Simulation summary

| formula | symmetry | functional | magnetic moment [μB/atom] |
|---|---|---|---|
| Cr(SO4)2Cl | C2/m, no. 12 | r2SCAN+U+rVV10 | 0.06 |
| Na4PuHf3S8 | R-3m | DFT (r2SCAN) | 0.00 |
| Y2MnRu3 | P6_3/mmc, no. 194 | DFT (r2SCAN) | 0.40 |
| Ti2PdN | R3m, no. 160 | DFT (r2SCAN) | 0.05 |
| CoPt5Bi | P4/mmm, no. 123 | DFT (r2SCAN) | 0.00 |
| Mg3Fe2Si3O12 garnet | - | r2SCAN+U | 0.00 |
| MnCu3 | I4/mmm, no. 139 | DFT (r2SCAN) | 0.00 |
| Nb3VTe6 | P6_322, no. 182 | r2SCAN+rVV10 | 0.21 |
| Ti10AlSb5 | I422, no. 97 | DFT (r2SCAN) | 0.06 |
| Ca3LaCr2Ti2O12 | P1, no. 1 | r2SCAN+U | 0.00 |
| YMnGa4 | Cmcm | DFT (r2SCAN) | 0.00 |
| NaCuF5 | C2/c, no. 15 | DFT (r2SCAN) | 0.00 |